First-principles data

formula, space group, case, theory, remark, result
m-ZrO2(-111) hydroxylated with 4.5 bridging OH nm⁻², -, "reaction aniline → NHPh* + H* (by N-H scission), 1.33 nm² surface unit cell, gas-phase pressure of 10 Pa", transition-state theory on r2SCAN+rVV10, "this method missed its lab check on sticking probabilities; includes a rearrangement of the surface; the product can fall back, so it assumes a further step that takes 1 s; with estimated vibrations", "log10 of the site-normalised net rate (s⁻¹) at 150 °C, parallel reactions not considered -9.0; log10 of the site-normalised net rate (s⁻¹) at 250 °C, parallel reactions not considered -7.4; log10 of the site-normalised net rate (s⁻¹) at 350 °C, parallel reactions not considered -7.6; log10 of the site-normalised net rate (s⁻¹) at 450 °C, parallel reactions not considered -8.5"
amorphous Ga-Zn oxide (Ga:Zn = 1:1), -, "Zn atom (bonded to 4 O; 3.50 Å from the defect) at an O vacancy holding one H (charge +1; as H on metal; the missing O was bonded to 3 Ga; nearest metals Ga at 1.7 Å, Ga at 2.0 Å, Ga at 2.7 Å, Zn at 3.2 Å and Zn at 3.2 Å)", LAK on r2SCAN geometries, such values missed their lab check; a learned potential made the glass, ⁶⁷Zn quadrupolar coupling constant C_Q 16.3 MHz
a-Si3N4 slab terminated by NH2 (4.3 nm⁻²) and NH (4.3 nm⁻²), -, "bis(ethylcyclopentadienyl)ruthenium adsorbed on a full inhibitor layer of pivalic acid (bound by tBuCOOH + NH2* → C5H9O2* + NH3; 3.4 per nm²), less one molecule per cell,, 1.16 nm² of surface per supercell", transition-state theory on HSE06-D3(BJ)//r2SCAN+rVV10, not checked against measurements; one patch of a glass that a learned potential made; the slab has a lower form; with estimated vibrations, Arrhenius parameter Ea of molecular desorption at 250 °C 0.74 eV; log10 of the rate coefficient for molecular desorption in s⁻¹ at 150 °C 9.4; log10 of the rate coefficient for molecular desorption in s⁻¹ at 250 °C 11.1; log10 of the rate coefficient for molecular desorption in s⁻¹ at 350 °C 12.2
amorphous oxide of In and Zn in the atomic ratio 1:2, -, "O atom (neighbours In at 2.08 Å (which has 5 O), In at 2.17 Å (4 O), In at 2.19 Å (5 O); 2.56 Å from the defect) at an O vacancy (charge +1; the missing O was bonded to 2 In and 2 Zn; nearest metals In at 1.7 Å, Zn at 2.2 Å, Zn at 2.5 Å, In at 2.6 Å and Zn at 2.9 Å)", r2SCAN meta-GGA, not checked against measurements; a learned potential made the glass; it may ionize in a larger cell; this form is never the stable one in HSE06, isotropic ¹⁷O hyperfine constant a_iso -53.3 MHz; oxygen-17 principal hyperfine parameter A of smallest magnitude -41.8 MHz; intermediate-magnitude principal value of the ¹⁷O hyperfine tensor -41.9 MHz; largest-magnitude principal value of the ¹⁷O hyperfine tensor -76.4 MHz
"Mo native oxide, modeled as a-MoO3 with 4.1 OH/nm²", -, "reaction C3H9OSi* + H* → C3H10OSi at a full inhibitor layer of (dimethylamino)trimethylsilane (bound by SiMe3(NMe2) + H* → SiC3H9* + C2H7N; 2.7 per nm²), 1.46 nm² of surface per supercell", transition-state theory on optB88-vdW//r2SCAN+rVV10, r2SCAN+rVV10 missed its lab check on layers' densities and losses; one patch of a glass that a learned potential made; with estimated vibrations, log10 of the desorption rate constant of the gaseous product in s⁻¹ at 250 °C 12.5
clean (0001) surface of cobalt, -, "reaction AlMe3 → AlMe2* + Me* (AlMe3 = trimethylaluminium), 0.84 nm² surface unit cell, gas-phase pressure of 10 Pa", transition-state theory on r2SCAN+rVV10, "this method missed its lab check on sticking probabilities; a lower, reacted state exists; no saddle was found; the adsorbed molecule has a nearly broken bond; the product can fall back, so it assumes a further step that takes 1 s", "log10 of the site-normalised net rate (s⁻¹) at 150 °C, parallel reactions not considered 4.5; log10 of the site-normalised net rate (s⁻¹) at 250 °C, parallel reactions not considered 4.3; log10 of the site-normalised net rate (s⁻¹) at 350 °C, parallel reactions not considered 2.1; log10 of the site-normalised net rate (s⁻¹) at 450 °C, parallel reactions not considered 0.0"
CH3CO* → CH3C* + O* on Ir(211), -, -, r2SCAN+rVV10//rev-vdW-DF2, not checked against measurements, "surface reaction energy ΔE, each adsorbate in its own cell -0.37 eV"
"Ni–Rh pair (neutral atoms, isolated)", -, "spin-polarized (unrestricted), lowest state found", scalar-relativistic r2SCAN, -, number of excess majority-spin electrons at a distance of 0.3 Å 1; number of excess majority-spin electrons at a distance of 0.35 Å 1; number of excess majority-spin electrons at a distance of 0.4 Å 1; number of excess majority-spin electrons at a distance of 0.45 Å 1; number of excess majority-spin electrons at a distance of 0.5 Å 1; number of excess majority-spin electrons at a distance of 0.6 Å 3
Si22C22O33H66 model of organosilicate glass (SiCOH) with a methyl-to-silicon ratio of 1, -, "reaction Si-CH3 + NH3 → Si-NH2 + CH4 of one molecule with one Si-CH3 bond, attack on Si bonded to 3 O and 1 C, cleaving one typical 1.85 Å bond to C that carries 3 H and 1 Si, at 110°, 111° and 112° to that bond", r2SCAN on r2SCAN+rVV10 geometries, "barely checked against measurements; the glass is a bond-switching model; probably about 0.2 eV too low, to judge by coupled cluster on molecules", ΔE‡ (relative to the separated gas molecule and glass) 2.49 eV; ETS − E(lowest state of the molecule beside the bond) 2.18 eV
amorphous HfSiO4, -, "reaction Hf-O + NH3 → Hf-NH2 + H-O of one molecule with one Hf-O bond, at one 2.07 Å bond picked as typical, with the attacked Hf bonded to 6 O, and the leaving O to 1 Si and 2 Hf at angles of 100° and 141° to the bond", r2SCAN+rVV10, this method missed its lab check on reaction energies; a learned potential made the glass; other bonds change too; the search is unsure in glasses with a metal; the attacked bond doesn't fully break, "reaction free energy ΔG (T = 25 °C, p = 1 bar for each gas) 1.13 eV; reaction free energy ΔG (T = 400 °C, p = 1 bar for each gas) 1.79 eV; reaction free energy ΔG (T = 900 °C, p = 1 bar for each gas) 2.63 eV"
C, Fd-3m, "interstitial K, with the pure elements as reservoirs", r2SCAN with HSE06 band edges, a lower state may be missing; not converged with the cell's size; not checked against measurements, formation energy (EF = Eg/2) 27.99 eV; preferred defect charge q with the electron chemical potential at mid-gap 1 e
CoSi2, "Fm-3m, #225", Al-on-Co substitution (Al_Co), RPBE + defect scattering theory, not checked against measurements, "residual resistivity increase per at.% of defects, dilute limit 4.97 μΩ cm per at.%"
TiI3 adsorbed on C54-TiSi2(111) with Si termination, -, -, r2SCAN+rVV10//rev-vdW-DF2, the same calculation in rev-vdW-DF2 missed its lab check, "surface binding energy of the adsorbate, Eb (negative if bound) -2.78 eV; formation energy E_f with respect to solid titanium and gaseous HI and H2 -5.61 eV"
amorphous SiO2 with 4.1 OH per nm², -, "reaction O-H* + TiBr4 → O-TiBr3* + HBr, 1.45 nm² cell, gas at 10 Pa", transition-state theory on rev-vdW-DF2//r2SCAN+rVV10, this method missed its lab check on sticking probabilities; a higher saddle may lie on the way; a lower path may exist; one patch of a glass that a learned potential made; the adsorbed and transition states count from slightly different forms of the surface; the slab has a lower form, Arrhenius activation energy for reaction from the adsorbed state (250 °C) 0.39 eV; log10[k(250 °C)/s⁻¹] for the adsorbed precursor state reacting 8.7
gaseous BEtCl2, -, name: dichloro(ethyl)borane, r2SCAN-D4//ωB97X-D3(BJ), this method's mean absolute error is over its lab check's limit, IE_v 10.63 eV
Si dangling-bond center (•Si≡N3) with its Si replaced by P near the interface between SiO2 and the underlying Si3N4, -, "a-Si3N4 side of interface 1, d = 6.8 Å", r2SCAN meta-GGA, one site in one model; not checked against measurements, passivation reaction energy (negative if exothermic) exchanging atoms with black P and Si (Fermi level at mid-gap of amorphous Si3N4) 1.86 eV